{"formula": "amorphous SiO2 with 4.1×10¹⁴ OH/cm²", "case": "(dimethylamino)trimethylsilane adsorbed, 1.45 nm² cell, gas at 10 Pa", "xc": "transition-state theory on rev-vdW-DF2//r²SCAN+rVV10", "remark": "not checked against measurements; one patch of a glass that a learned potential made; the slab has a lower form", "log10(equilibrium coverage) of the molecularly adsorbed species at 250 °C, as a fraction of sites and with reactions neglected": -4.7}
{"formula": "amorphous Si3N4 film surface with NH2 and NH site densities of 4.3 and 4.3 nm⁻², respectively", "case": "methoxo(methyl)bis(methylcyclopentadienyl)hafnium adsorbed, 1.16 nm² cell, gas at 10 Pa", "xc": "transition-state theory on HSE06-D3(BJ)//r²SCAN+rVV10", "remark": "not checked against measurements; one patch of a glass that a learned potential made; the slab has a lower form", "log10(equilibrium coverage) of the molecularly adsorbed species at 250 °C, as a fraction of sites and with reactions neglected": -5.1}
{"formula": "clean (0001) facet of Ru", "case": "(cyclopentadienyl)trimethoxohafnium adsorbed on a full inhibitor layer of acetic acid (bound by AcOH → C2H3O2* + ½ H2; 7.6 per nm²), 1.57 nm² cell, gas at 10 Pa", "xc": "transition-state theory on r²SCAN+rVV10", "remark": "not checked against measurements; with estimated vibrations", "log10(equilibrium coverage) of the molecularly adsorbed species at 250 °C, as a fraction of sites and with reactions neglected": -10.0}